Calculated properties

According to r²SCAN, a missing O atom near the interface of noncrystalline Al2O3 with the β-Ga2O3(-201) surface (a-Al2O3 side, 5.4 Å from interface 2, site with 3 Al nearest neighbors) (remark: one site in one model; one charge is only metastable; not converged with the cell's size; a lower structure may be missing; the same calculation in HSE06 missed its lab check) has an ε(+2/+1) − E_VBM(β-Ga2O3) of 3.70 eV and an ε(+2/0) − E_VBM(β-Ga2O3) of 3.33 eV.